First-principles data

When an F atom (in F4H2NW; bonded to W; accepting 2 H bonds from O; one of 4 alike) of the adsorbed product of the step O-WF5* + NH3 → O-WF4(NH2)* + HF (earlier: WF6 binds at O-H and loses F as HF) on silanol-terminated SiO2 (α-cristobalite, (101) face) with 4.9 single ≡Si–OH sites per nm² (adsorbate coverage of 0.61 per nm²) is calculated with HSE06 ΔSCF on r²SCAN+rVV10 geometries (remark: not checked against measurements; the product may have lower forms), the F 1s core-level shift (CLS) from the line of F bound to W in gas-phase WF6 is -2.11 eV.